α-cristobalite SiO2(101) with 4.9 single silanols per nm², etch step (*O)3SiCl + H2O(g) → (*O)2SiCl(OH) + *OH (H2O breaking the Si-O back bond), 1.63 nm² cell by rev-vdW-DF2//r²SCAN+rVV10 (remark: not checked against measurements) → adsorption energy before reaction (negative if bound) -0.70 eV
clean Si(001)-2×1, reaction SiH2Cl2(g) → SiHCl2* + H* (dissociative adsorption) at the two atoms of one dimer (bare Si and bare Si), 2.36 nm² cell by r²SCAN+rVV10 (remark: not checked against measurements) → adsorption energy before reaction (negative if bound) -0.49 eV
H-covered Ge(110) surface, apart from the reacting sites, reaction GeCl2(g) → GeCl2* (addition to dangling bonds; the Ge atom bridges the two sites) at two bonded surface atoms (bare Ge and bare Ge), surface cell area 1.36 nm² by HSE06-D3(BJ)//r²SCAN+rVV10 with a ωB97M-V cluster correction (remark: not checked against measurements; one of the step's bonds has already formed) → adsorption energy before reaction (negative if bound) -0.82 eV
β-Si3N4(0001) with 6.0 NH2 and 6.0 NH per nm², etch step (*N)2(*NH)SiF + HF(g) → (*N)2SiF2···*NH2 (HF adding across the Si-N back bond (to *NH); biaxially strained by -4%), 1.38 nm² cell by HSE06-D3(BJ)//r²SCAN+rVV10 with a CCSD(T) cluster correction (remark: not checked against measurements) → adsorption energy before reaction (negative if bound) -0.83 eV